Simulation summary

Formula; Case; Functional; Remark; Result
bare (111) face of copper; inhibitor layer of 1,2-ethanedithiol (bound by ethanedithiol → C2H5S2* + ½ H2), 1.48 nm² cell, 0.7 molecules per nm²; r²SCAN+rVV10; -; work function φ 4.21 eV
amorphous ternary oxide containing indium and zinc in a mole ratio of 1 to 5; "Zn atom (neighbours O at 1.93, 1.94, 2.00 and 2.05 Å; nearest metal Zn at 2.85 Å; 2.49 Å from the defect) at interstitial H (charge +1; as a hydroxyl; nearest metals Zn at 2.5 Å, Zn at 2.5 Å, Zn at 2.6 Å, Zn at 2.7 Å and Zn at 2.8 Å)"; r²SCAN ΔSCF; "not checked against measurements; a learned potential made the glass; includes a lasting rearrangement of the glass; without the cell's charged background, about 0.2 eV higher per unit of positive charge"; Zn 2p BE shift vs. mean Zn BE of the defect-free film 0.31 eV
GaN(0001), with NH2 on three in four of the top Ga atoms and NH3 on the rest; "band of the antisymmetric N-H stretch of weakly hydrogen-bonded NH2 bonded to Ga (the higher in wavenumber of 2 such; 3 modes per cell), 1.0 nm² cell"; PBEsol; "not checked against measurements; the slab has an unscreened polarization field; rough, from few k-points"; infrared band strength per cell, summed over the two in-plane axes 260 km/mol
amorphous ternary oxide containing indium and gallium in a mole ratio of 1 to 1; "In atom (with a share of the trapped electrons; neighbours O at 2.08, 2.14 and 2.16 Å; nearest metal In at 2.73 Å; 2.53 Å from the defect) at interstitial H (charge -1; as a hydroxyl; nearest metals Ga at 2.3 Å, In at 2.5 Å, In at 2.8 Å, In at 3.1 Å and In at 3.4 Å)"; HSE06 ΔSCF on r²SCAN geometries; "not checked against measurements; a learned potential made the glass; metals trap two of the electrons, and in HSE06 such forms are almost never as stable as charge +1; includes a lasting rearrangement of the glass; without the cell's charged background, about 0.2 eV higher per unit of positive charge"; In 3d BE shift vs. mean In BE of the defect-free film -0.85 eV